Computed values

With HSE, we obtain for the (001) surface of MgSnGe2O6 in C2/c (10.7 Å film) a calculated band-gap energy of 3.9 eV.

Calculations on a sheet of PdSnSe4 in P2/m (1 layer) with PBEsol+DMFT yield a calculated band-gap energy of 0.6 eV.

With HSE06+D3(BJ), we obtain for AuLaSTe in R3̄m, no. 166 (remark: doubtful) a calculated band-gap energy of 0.2 eV.

Calculations on the Al₃CuRu₂ (100) surface in P4/nmm, no. 129 (8.5 Å film) with r2SCAN+SOC yield a calculated band-gap energy of 0.0 eV.

Calculations on GeRu₂SiY in I4mm, no. 107 with HSE yield a calculated band-gap energy of 0.0 eV.

Calculations on the Pd₃S₂ (0001) surface in R32, no. 155 (10.3 Å film) with HSE yield a calculated band-gap energy of 0.0 eV.

Calculations on an atomically thin sheet of Cl₂PRh in P3m1, no. 156 (3 layers) with HSE06+D3 yield a calculated band-gap energy of 1.7 eV.

Calculations on the AgNbSe₃ (100) surface in Cmcm, no. 63 (6.9 Å film) with HSE yield a calculated band-gap energy of 0.9 eV.

With rMGGAC, we obtain for the BeNaP (101) surface in P4/nmm, no. 129 (13.0 Å film) a calculated band-gap energy of 1.3 eV.

With LDA, we obtain for Ru₃Si₂W in P4/mmm, no. 123 a calculated band-gap energy of 0.0 eV.

With WC, we obtain for MoCr3Rh4 in I4/mmm (remark: not the ground state) a calculated band-gap energy of 0.0 eV.

With mBEEF, we obtain for the As₂NbRh (100) surface in Pnma, no. 62 (8.5 Å film) a calculated band-gap energy of 0.0 eV.

Calculations on the Ga₃GePd₂Y₃ (101̄0) surface in P6̄2m, no. 189 (6.4 Å film) with LDA yield a calculated band-gap energy of 0.0 eV.

With vdW-DF2, we obtain for CaIn₂Pd in Cmcm, no. 63 a calculated band-gap energy of 0.0 eV.

Calculations on CuGe2P3 in Cc with HSEsol yield a calculated band-gap energy of 0.6 eV. In the lab, CuGe2P3 (phase not stated) shows a band gap of 0.9 eV (298 K).

With vdW-DF3-opt2, we obtain for the (10-10) surface of YPdZn in P-62m (18.7 Å film) a calculated band-gap energy of 0.0 eV.

With HSEsol, we obtain for a slab cut parallel to the (100) plane of Co₃Fe₂Ni₂ (about 8 Å thick (on the ordered crystal's own axes)) a calculated band-gap energy of 0.0 eV.

Calculations on an atomically thin sheet of Br₂Ti in C2/m, no. 12 (4 layers) with r2SCAN+D3(BJ) yield a calculated band-gap energy of 0.2 eV.

Calculations on HLa₂LiO₃ in Immm, no. 71 with HSE yield a calculated band-gap energy of 3.2 eV.

Calculations on the C₄HfNb₂V (100) surface in I4/mmm, no. 139 (6.6 Å film) with HSE yield a calculated band-gap energy of 0.0 eV.

Calculations on the AgIrLa₂ (112̄0) surface in R3̄m, no. 166 (4.2 Å film) with GGA-PBEsol yield a calculated band-gap energy of 0.0 eV.

Calculations on YRu2AsP in Fmm2 with r²SCAN yield a calculated band-gap energy of 0.0 eV.

With HSE, we obtain for a slab cut parallel to the (112̄0) plane of Au₂BaMg (about 14 Å thick (on the ordered crystal's own axes), with Ag for the outermost Au) a calculated band-gap energy of 0.0 eV.

Calculations on Cd2ZnS2Te in P3m1 with r²SCAN (remark: doubtful: the gap is so narrow that the bands may be crossed or inverted) yield a calculated band-gap energy of 0.1 eV.

Calculations on GeSb₂Te₄ in Pbam, no. 55 with TASK yield a calculated band-gap energy of 0.4 eV.

With HSE, we obtain for Hf3CoGa3 in C2/m a calculated band-gap energy of 0.0 eV.

Calculations on the O₆Si₂Zr (001) surface in C2/c, no. 15 (10.2 Å film) with HSE yield a calculated band-gap energy of 5.4 eV.

Calculations on the AtTl (001) surface in Fm3̄m, no. 225 (3.5 Å film) with HSE yield a calculated band-gap energy of 2.9 eV.

Calculations on the (110) surface of Ga2Si2O7 in C2/m (4.8 Å film) with r²SCAN yield a calculated band-gap energy of 3.7 eV.

With HSE, we obtain for Nb2W6Mo3 in C2/m a calculated band-gap energy of 0.0 eV.

With TASK, we obtain for ordered Zn₀.₇₅Cd₀.₂₅S₀.₂₅Se₀.₅Te₀.₂₅ in Pm, no. 6 a calculated band-gap energy of 1.9 eV.

Calculations on N₅Sc₆ in C2/m, no. 12 with HSE yield a calculated band-gap energy of 0.0 eV.